Computed values

lutetium polonide (#225), Lu-site Zr, 1 in every 16 substituted
functional: vdW-DF2
near-Fermi-level density of states (DOS, window half-width ≈ 0.4 eV): 0.801 states/eV per atom